Computed values

At the PBEsol level, a (11-20)-oriented ordered NiAs0.5Sb0.5 surface [P-6m2, #187] (7.5 Å film) shows a ⟨dNN⟩ of 2.389 Å, a slab thickness between the outermost nuclei of 6.006 Å and a shortest nearest-neighbor distance of 2.315 Å. According to PBE, a neutral In vacancy (site 1 of 3) in In3GaO6 [R3] (40-atom cell) has a net magnetic moment of the simulation cell (spin only) of 3 μB and a largest atomic spin magnetic moment of 0.421 μB. According to PBE, a (001)-oriented SrPtSi surface [P213, #198] (9.8 Å film) has a surface energy γ of 1.13 J/m2. At the PBE level, TaNb4CN4 [P-6m2, #187] shows a near-Fermi-level density of states (DOS, window half-width ≈ 0.4 eV) of 0.292 states/eV per atom.